An O atom (in C3H7O2; bonded to C, and to Si of the surface) of reacted EtCOOH (turned into C3H7O2 (with H from the slab, on Si)) on Si0.5Ge0.5(100)-(2×1):H with one H per dimer atom (surface concentration Γ = 0.82 nm⁻²) was studied in r²SCAN+rVV10 (remark: one random arrangement of the alloy; other products may be lower), where its bond length O-C equals 1.42 Å, its bond length O-Si (to the surface) equals 1.66 Å and its height above the adsorbate-free surface's top heavy atom equals 1.5 Å.